Calculated properties

With transition-state theory on rev-vdW-DF2//r2SCAN+rVV10, we obtain for the reaction Ru(EtCp)2 → C14H17Ru* + H* (by C-H scission, on the surface's metal atoms; Ru(EtCp)2 = bis(ethylcyclopentadienyl)ruthenium) at a full inhibitor layer of butyltrihydroxysilane (bound by Si(nBu)(OH)3 → SiC4H11O3* + ½ H2; 5.6 per nm²) on pristine TiN(100) (1.78 nm² cell, gas at 10 Pa) (remark: not checked against measurements; a surface atom is drawn up, over an unknown barrier; from a constrained structure, not a true saddle; its electronic state is in doubt; with estimated vibrations) a log10 of the rate constant of the reaction from the adsorbed state in s⁻¹ (250 °C) of -71.4.